Simulation summary

With DFT (PBEsol), we obtain for a sheet of PtSSe (+4.8% in-plane biaxial strain) an average nearest-neighbor distance ⟨dNN⟩ of 2.451 Å, a thickness between the outermost atoms of 2.490 Å, a d_min(Se–first shell) of 2.511 Å and a maximum first-shell bond length around selenium of 2.554 Å.